Simulation summary

Q: What does harmonic transition-state theory on rev-vdW-DF2 give for HCOOH(ads) → CHOH(ads) + O(ads) on chd-precovered (1.9 nm⁻²) Ru(0001) (1.59 nm² cell, chd: 1,3-cyclohexadiene) (remark: this method missed its lab check on clean surfaces' barriers; an adsorbed state may be short-lived)?
A: The log10 of the backward rate constant in site⁻¹ s⁻¹ at 300 °C and unit coverages is 1.2.

Task: estimate the harmonic transition-state theory on r²SCAN+rVV10//rev-vdW-DF2 result for the reaction Mo((CH3)3CN)Cl2* → Mo((CH3)3CN)Cl* + Cl* on Mo(110) (remark: the same calculation in rev-vdW-DF2 missed its lab check on barriers; no saddle, as the path falls straight to the products).
Answer: log10 of the backward rate constant in site⁻¹ s⁻¹ at 300 °C and unit coverages 6.5

Task: estimate the harmonic transition-state theory on RPBE//rev-vdW-DF2 result for the reaction H2O2* → OOH* + H* on Ir(111) precovered with 2.9 CH2CHCH2 per nm² (1.03 nm² cell) (remark: an adsorbed state may be short-lived).
Answer: log10 of the backward rate constant in site⁻¹ s⁻¹ at 300 °C and unit coverages 6.3

Task: estimate the harmonic transition-state theory on RPBE//rev-vdW-DF2 result for cyclo[CH$_2$CH$_2$CHCHCH$_2$CHCHCH](ads) → cyclo[CH$_2$CHCHCH$_2$CHCHCHCH](ads) + H(ads) over Al/Cu-terminated θ-CuAl$_2$(101) (remark: the surface itself rearranges).
Answer: log10 of the backward rate constant in site⁻¹ s⁻¹ at 300 °C and unit coverages 9.7

Q: What does harmonic transition-state theory on RPBE//rev-vdW-DF2 give for the surface step NiCl$_2$* + H* → NiCl* + HCl* on the Ni/Si-terminated NiSi(111) surface at a preadsorbed H coverage of 2.6 nm⁻² (in-plane cell area 1.16 nm²) (remark: the layer rearranges into a higher form than its reference, and a lower one may exist; the barrier may be too low, as DFT didn't follow the whole path)?
A: The log10 of the backward rate constant in site⁻¹ s⁻¹ at 300 °C and unit coverages is 8.9.

Task: estimate the harmonic transition-state theory on r²SCAN+rVV10//rev-vdW-DF2 result for H transfer to the surface (SiH$_4$* → SiH$_3$* + H*) on the Si-terminated (112) slab of tetragonal WSi$_2$ with a preadsorbed O layer of 14.5 atoms nm⁻² (in-plane cell area 1.24 nm²) (remark: the same calculation in rev-vdW-DF2 missed its lab check on clean surfaces' barriers; the surface itself rearranges; the layer rearranges into a lower form than its reference; the layer has a lower arrangement that the search missed; the barrier may be too high, as the path starts above the reactants' lowest state; the layer rearranges into a higher form than its reference, and a lower one may exist; may include a further rebuilding of the surface).
Answer: log10 of the backward rate constant in site⁻¹ s⁻¹ at 300 °C and unit coverages -9.8

Q: What does harmonic transition-state theory on RPBE//rev-vdW-DF2 give for the reaction CH3C(CH3)C(CH3)CH3* → CH3C(CH2)C(CH3)CH3* + H* on Al/Ru-terminated RuAl(110)?
A: The log10 of the backward rate constant in site⁻¹ s⁻¹ at 300 °C and unit coverages is 4.0 and the log10 of the fraction of gas-phase collisions with the surface that lead to reaction at 300 °C is -13.0.

Task: estimate the harmonic transition-state theory on optB88-vdW//rev-vdW-DF2 result for H transfer to the surface (SiH$_4$* → SiH$_3$* + H*) on the Si-terminated (112) slab of tetragonal MoSi$_2$ with a preadsorbed F layer of 16.9 atoms nm⁻² (in-plane cell area 1.24 nm²) (remark: the same calculation in rev-vdW-DF2 missed its lab check on clean surfaces' barriers; the surface itself rearranges; the layer rearranges into a higher form than its reference, and a lower one may exist; the layer has a lower arrangement that the search missed; may include a further rebuilding of the surface).
Answer: log10 of the backward rate constant in site⁻¹ s⁻¹ at 300 °C and unit coverages 3.5